DFT results

ScPdAu$_6$ (space group C2/m) was studied in r2SCAN, where its electrons per atom (filled shells, Sc 3d) equals 1.8, its band centre from the Fermi level (filled shells, Sc 3d) equals -3.11 eV, its electrons per atom (filled shells, Pd 4d) equals 9.5, its band centre from the Fermi level (filled shells, Pd 4d) equals -2.12 eV, its electrons per atom (filled shells, Au 5d) equals 9.7 and its band centre from the Fermi level (filled shells, Au 5d) equals -4.57 eV.
Within r2SCAN, Mg$_2$Pt$_3$Si$_2$ (space group R3m) is found to have a reflectance (450 nm) of 37 %, a reflectance (550 nm) of 53 %, a reflectance (633 nm) of 59 % and a reflectance (650 nm) of 60 %.
Within r2SCAN, Ca$_3$ScAl$_8$ (space group R3m) is found to have a nearest neighbours (Al–Al) of 2.74 Å, a nearest neighbours (Ca–Al) of 3.20 Å and a nearest neighbours (Sc–Al) of 3.20 Å.
AuAsS4 (space group P-1) was studied in r2SCAN+rVV10, where its hole mass (at 20° from [101]) equals 1.2 m_e, its hole mass (at 20° from [10−1]) equals 1.3 m_e and its hole mass (at 20° from b) equals 2.6 m_e.
ZrGeTe3Se (space group Cmc21) was studied in r2SCAN+rVV10, where its shear modulus equals 17.7 GPa, its Young's modulus equals 43.4 GPa, its Poisson ratio equals 0.23, its density equals 5.94 g/cm³, its hydrostatic bulk modulus equals 22.2 GPa and its universal anisotropy index equals 2.1.
Within r2SCAN, Sr3Ga4Al2 (space group C2/m) is found to have a field gradient Vzz (Al) of 1.56 ×10²¹ V/m², a field gradient's asymmetry (Al) of 0.44, a quadrupole coupling size (Al) of 5.53 MHz and a highest NQR line (Al) of 1.60 MHz.
Within r2SCAN+rVV10, NH$_4$B$_{11}$O$_{16}$(OH)$_2$ (space group C2/c) is found to have a hole mass (at 6° from c) of 3.8 m_e, a hole mass (along b) of 25 m_e and a hole mass (at 6° from the normal to the bc plane) of 36 m_e.
Sr$_4$Au$_3$Ge (space group Pmm2) was studied in r2SCAN, where its calculated band gap equals 0.00 eV.
Within r2SCAN, the 119Sn Mössbauer spectrum of Ti4SnGeN2 (space group P-6m2) is found to have an isomer shift against CaSnO3 or SnO2 (Sn) of 1.96 mm/s, a quadrupole splitting (Sn) of 2.17 mm/s, a field gradient Vzz (Sn) of -26.1 ×10²¹ V/m² and a field gradient's asymmetry (Sn) of 0.00.
IrIn$_6$Ge$_2$ (space group P-62m) was studied in r2SCAN, where its states at Fermi level with spin-orbit coupling equals 0.31 per eV per atom.
Within r2SCAN, La2ScGe2 (space group Immm) is found to have a plasma frequency of 1.81 eV, a rms Fermi velocity of 2.84 ×10⁵ m/s, a resistivity times mean free path of 49.2 ×10⁻¹⁶ Ω m², a lowest plasma frequency of 1.14 eV, a highest plasma frequency of 2.58 eV and a resistivity times mean free path along best axis of 29.6 ×10⁻¹⁶ Ω m².
Within r2SCAN+rVV10, BaSnS$_3$ (space group C2/c) is found to have a field gradient Vzz (Ba) of 5.59 ×10²¹ V/m², a field gradient's asymmetry (Ba) of 0.68, a quadrupole coupling size (Ba) of 31.9 MHz, a highest NQR line (Ba) of 17.2 MHz, a field gradient Vzz (Sn) of 10.3 ×10²¹ V/m² and a field gradient's asymmetry (Sn) of 0.99.
Within r2SCAN+rVV10, CsTlSc2Br8 (space group R-3) is found to have a mean electron mass of 9.10 m_e.
CsNbF6 (space group R-3) was studied in r2SCAN, where its shear modulus equals 7.0 GPa, its Young's modulus equals 18.0 GPa, its Poisson ratio equals 0.29, its density equals 3.89 g/cm³, its hydrostatic bulk modulus equals 14.3 GPa and its universal anisotropy index equals 3.1.
strontium monoaluminate (SrAl$_2$O$_4$) (space group Pnma) was studied in r2SCAN, where its hole mass (along a) equals 0.94 m_e, its hole mass (along c) equals 3.3 m_e and its hole mass (along b) equals 3.7 m_e.
Within r2SCAN, BaSrSn$_4$ (space group P2/m) is found to have an energy of formation of -0.64 eV/atom.
Hf6MnAs2 (space group P-62m) was studied in r2SCAN, where its volume equals 19.0 Å³/atom.
Within r2SCAN+rVV10, Ba$_2$CuSi (space group R3m) (remark: metallic, and in good metals electrons carry most of the heat) is found to have an electronic thermal conductivity by Wiedemann Franz at 300 K (r2SCAN) of 14 W/(m K), a bulk over shear modulus of 2.12, a longitudinal sound speed of 2.25 km/s, a transverse sound speed of 1.21 km/s, a mean sound speed of 1.35 km/s, a Debye temperature of 122 K and a minimum lattice thermal conductivity of 0.24 W/(m K).
Within r2SCAN+rVV10, SrLaRh (space group R-3m) is found to have a resistivity times mean free path along worst axis of 37.9 ×10⁻¹⁶ Ω m².
Within r2SCAN+U, CrHfSnO$_6$ (space group P-31c) is found to have an effective density of valence states at 300 K of 4.7e+20 per cm³, a distance to the next valence band of its spin of 0.00 eV and a distance to the valence top of the other spin of 0.51 eV.
Within r2SCAN, Yb2IrIn8 (space group P4/mmm) is found to have an electrons per atom (filled shells, Yb 5d) of 2.2, a band centre from the Fermi level (filled shells, Yb 5d) of -3.05 eV, an electrons per atom (filled shells, Yb 4f) of 13.7, a band centre from the Fermi level (filled shells, Yb 4f) of -0.47 eV, an electrons per atom (filled shells, Ir 5d) of 8.2 and a band centre from the Fermi level (filled shells, Ir 5d) of -2.62 eV.
Sn6GeF16 (space group C2/c) was studied in r2SCAN+rVV10, where its calculated least direct gap with spin-orbit coupling equals 3.98 eV.
C18H18BNO (space group P-1) was studied in r2SCAN+rVV10, where its calculated least direct gap equals 2.79 eV.
Within r2SCAN, Ca$_2$GaN (space group Cmcm) is found to have a mean Bader basin volume (Ca) of 14.3 Å³, a mean Bader basin volume (Ga) of 32.5 Å³ and a mean Bader basin volume (N) of 20.2 Å³.